{"formula": "La₃ScAl₅Ga₆", "sg": "#22", "xc": "r²SCAN", "remark": "doubtful: it includes the strain energy of another functional's geometry", "formation energy [eV/atom]": -0.59}
{"formula": "ScCo₂Ga₂", "sg": "#139", "xc": "r²SCAN", "formation energy [eV/atom]": -0.28}
{"formula": "Ti₂RuC", "sg": "#194", "xc": "PBEsol", "formation energy [eV/atom]": -0.62}
{"formula": "CrAsS2", "sg": "C2/m", "xc": "r²SCAN", "formation energy [eV/atom]": -0.51}